Calculations on the interstitial-substitutional H-P pair (P on the Cu site) in cubic Cu (Fm-3m, cubic) (108-site supercell, 2.39 Å apart, sharing no host neighbours, H beside 5 Cu) with PBEsol on rescaled r2SCAN geometries (remark: not checked against measurements) yield a pair binding energy (positive when binding is favorable) of -0.302 eV.

With r2SCAN+rVV10, we obtain for the etch step (*O)3HfF + HF(g) + H2O(g) → (*O)2HfF2···*OH + H2O(g) (HF adding across the Hf-O back bond, with H2O as the proton's relay; Hf in place of the reacting Si atom) on (101)-oriented α-cristobalite SiO2 with 4.9 single surface silanol groups per square nanometer (1.63 nm² cell) an energy of the highest occupied state of the initial slab, referenced to vacuum of -8.24 eV, a slab conduction band minimum (CBM) including surface states, relative to vacuum, before reaction of -1.61 eV, a top of the slab's occupied states relative to vacuum at the end of the step, with any evolved gas removed of -8.35 eV and a slab LUMO energy vs. vacuum after reaction, with any gas-phase product removed of -1.89 eV.

With PBE0-D3(BJ), we obtain for the gas-phase reaction TiEt(OMe)3 → TiEt(OMe)2 + OMe an interatomic distance from titanium to the oxygen atom of the leaving ligand in the reactant of 1.782 Å, a total Wiberg-Mayer bond order to the leaving ligand of 0.99, an inverse compliance constant of the breaking bond of 364 N/m, a Bader charge of the leaving ligand in the reactant of -0.58 e and a D_e to unrelaxed fragments of 468 kJ mol⁻¹.

With optB88-vdW//rev-vdW-DF2, we obtain for SiH2Br_ads → SiHBr_ads + H_ads on silicon-terminated TiSi2(111) with the C54 structure (remark: not checked against measurements) a ΔE_rxn (species adsorbed separately) of -0.17 eV.